{"compound": "polar Pca2₁ ZrO2 containing Sc on 12.5% of cation sites together with compensating O-site vacancies on 3.12% of O sites", "system": "epitaxial constraint: polar phase (001), biaxial strain -2%, orientation of lowest energy for this phase, 1 SQS, Zr28Sc4O62", "method": "DFT-PBEsol", "remark": "not checked against measurements; the polar phase is strongly distorted", "energy difference from the polar Pca2_1 film, E − E_film(Pca2_1) [meV per formula unit]": -22.7}
{"compound": "polar orthorhombic HfO2 (S.G. 29, Pca21), 3.12% O site vacancies, uncompensated", "system": "lattice-matched to the (111) plane of the polar phase at +2% biaxial strain, in its own lowest-energy orientation, Hf32O62 supercell", "method": "r2SCAN+rVV10", "remark": "not checked against measurements", "energy difference from the polar Pca2_1 film, E − E_film(Pca2_1) [meV per formula unit]": 0.0}
{"compound": "polar Pca2₁ Hf0.5Zr0.5O2 containing Gd on 12.5% of cation sites together with compensating O-site vacancies on 3.12% of O sites", "system": "epitaxial constraint: polar phase (111), biaxial strain -2%, orientation of lowest energy for this phase, 1 SQS, Hf14Zr14Gd4O62", "method": "r2SCAN+rVV10", "remark": "not checked against measurements", "energy difference from the polar Pca2_1 film, E − E_film(Pca2_1) [meV per formula unit]": -0.1}
{"compound": "tetragonal (P42/nmc) Hf0.5Zr0.5O2 with Sr on 3.12% of the cation sites and compensating vacancies on 1.56% of the O sites", "system": "clamped to the polar phase's (001) plane at +1% biaxial strain, in its own lowest orientation, one quasi-random Zr16Hf15SrO63 cell", "method": "DFT (LDA)", "remark": "the same calculation in r2SCAN+rVV10 missed its lab check; the tetragonal cell is distorted, and is tetragonal only on average", "energy difference from the polar Pca2_1 film, E − E_film(Pca2_1) [meV per formula unit]": 31.7}
{"compound": "antipolar orthorhombic (Pbca) HfO2 with N on 3.12% of the anion sites and compensating vacancies on 1.56% of the O sites", "system": "clamped to the polar phase's (111) plane at +2% biaxial strain, in its own lowest orientation, Hf32O61N2 cell", "method": "DFT-r2SCAN", "remark": "not checked against measurements", "energy difference from the polar Pca2_1 film, E − E_film(Pca2_1) [meV per formula unit]": -7.4}
{"compound": "tetragonal (P42/nmc) ZrO2", "system": "clamped to the polar phase's (101) plane at -1% biaxial strain, in its own lowest orientation", "method": "DFT-r2SCAN", "remark": "the same calculation in r2SCAN+rVV10 missed its lab check", "energy difference from the polar Pca2_1 film, E − E_film(Pca2_1) [meV per formula unit]": 32.0}
{"compound": "tetragonal polymorph of Hf0.5Zr0.5O2 (P42/nmc) with tin replacing 6.25% of the host cations", "system": "epitaxial constraint: polar phase (001), biaxial strain 0%, orientation of lowest energy for this phase, 1 SQS, Hf15Zr15Sn2O64", "method": "DFT-PBEsol", "remark": "the same calculation in r2SCAN+rVV10 missed its lab check", "energy difference from the polar Pca2_1 film, E − E_film(Pca2_1) [meV per formula unit]": 50.4}
{"compound": "antipolar orthorhombic (Pbca) Hf0.5Zr0.5O2 doped with 6.25 cat.% Ba, charge-compensated by oxygen vacancies on 3.12% of the O sites", "system": "epitaxial constraint: polar phase (111), biaxial strain +2%, orientation of lowest energy for this phase, 1 SQS, Hf15Zr15Ba2O62", "method": "DFT (LDA)", "remark": "not checked against measurements; the polar phase is strongly distorted", "energy difference from the polar Pca2_1 film, E − E_film(Pca2_1) [meV per formula unit]": -5.2}
{"compound": "HfO2 in the orthorhombic Pbcn structure with 6.25% La and 6.25% Nb substitution on the cation sublattice", "system": "epitaxial constraint: polar phase (001), biaxial strain 0%, orientation of lowest energy for this phase, 1 SQS, Hf28La2Nb2O64", "method": "DFT-r2SCAN", "remark": "not checked against measurements", "energy difference from the polar Pca2_1 film, E − E_film(Pca2_1) [meV per formula unit]": 29.1}
{"compound": "polar Pca2₁ HfO2 containing Sc on 12.5% of cation sites together with compensating O-site vacancies on 3.12% of O sites", "system": "epitaxial constraint: polar phase (111), biaxial strain -2%, orientation of lowest energy for this phase, 1 SQS, Hf28Sc4O62", "method": "DFT (LDA)", "remark": "not checked against measurements", "energy difference from the polar Pca2_1 film, E − E_film(Pca2_1) [meV per formula unit]": -1.0}
{"compound": "antipolar orthorhombic (Pbca) HfO2 doped with 6.25 cat.% Lu, charge-compensated by oxygen vacancies on 1.56% of the O sites", "system": "epitaxial constraint: polar phase (111), biaxial strain +2%, orientation of lowest energy for this phase, 1 SQS, Hf30Lu2O63", "method": "DFT (LDA)", "remark": "not checked against measurements", "energy difference from the polar Pca2_1 film, E − E_film(Pca2_1) [meV per formula unit]": -10.7}
{"compound": "O-deficient, Nd-doped monoclinic HfO2 (P21/c), 6.25% of cation sites holding Nd and 1.56% of O sites empty for charge neutrality", "system": "epitaxial constraint: polar phase (111), biaxial strain +2%, orientation of lowest energy for this phase, 1 SQS, Hf30Nd2O63", "method": "DFT-r2SCAN", "remark": "not checked against measurements", "energy difference from the polar Pca2_1 film, E − E_film(Pca2_1) [meV per formula unit]": -7.2}
{"compound": "antipolar orthorhombic (Pbca) ZrO2 doped with 6.25 cat.% In, charge-compensated by oxygen vacancies on 1.56% of the O sites", "system": "epitaxial constraint: polar phase (001), biaxial strain +2%, orientation of lowest energy for this phase, 1 SQS, Zr30In2O63", "method": "r2SCAN+rVV10", "remark": "not checked against measurements", "energy difference from the polar Pca2_1 film, E − E_film(Pca2_1) [meV per formula unit]": -19.7}
{"compound": "HfO2 (polar orthorhombic, No. 29) doped with La and Ta on 6.25% and 6.25% of the cation sites respectively", "system": "epitaxial constraint: polar phase (001), biaxial strain 0%, orientation of lowest energy for this phase, 1 SQS, Hf28La2Ta2O64", "method": "HSE06 on r2SCAN+rVV10 geometries", "remark": "not checked against measurements", "energy difference from the polar Pca2_1 film, E − E_film(Pca2_1) [meV per formula unit]": 0.0}
{"compound": "monoclinic (P21/c) ZrO2 with Y on 12.5% of the cation sites and compensating vacancies on 3.12% of the O sites", "system": "clamped to the polar phase's (001) plane at 0% biaxial strain, in its own lowest orientation, one quasi-random Zr28Y4O62 cell", "method": "DFT-PBEsol", "remark": "not checked against measurements; a more distorted form of the stress-free polar phase is lower", "energy difference from the polar Pca2_1 film, E − E_film(Pca2_1) [meV per formula unit]": -36.3}
{"compound": "O-deficient, Gd-doped monoclinic HfO2 (P21/c), 6.25% of cation sites holding Gd and 1.56% of O sites empty for charge neutrality", "system": "epitaxial constraint: polar phase (001), biaxial strain +1%, orientation of lowest energy for this phase, 1 SQS, Hf30Gd2O63", "method": "DFT-r2SCAN", "remark": "not checked against measurements", "energy difference from the polar Pca2_1 film, E − E_film(Pca2_1) [meV per formula unit]": -40.7}
{"compound": "monoclinic (P21/c) HfO2 with In on 6.25% of the cation sites and compensating vacancies on 1.56% of the O sites", "system": "clamped to the polar phase's (111) plane at -2% biaxial strain, in its own lowest orientation, one quasi-random Hf30In2O63 cell", "method": "DFT-r2SCAN", "remark": "not checked against measurements; the monoclinic phase is strongly distorted", "energy difference from the polar Pca2_1 film, E − E_film(Pca2_1) [meV per formula unit]": -9.2}
{"compound": "tetragonal (P42/nmc) phase of HfO2 doped with Ba on 6.25% of cation sites, with 3.12% of the O sites vacant for charge compensation", "system": "epitaxial constraint: polar phase (001), biaxial strain +2%, orientation of lowest energy for this phase, 1 SQS, Hf30Ba2O62", "method": "DFT (LDA)", "remark": "the same calculation in r2SCAN+rVV10 missed its lab check; the tetragonal cell is distorted, and is tetragonal only on average", "energy difference from the polar Pca2_1 film, E − E_film(Pca2_1) [meV per formula unit]": 4.4}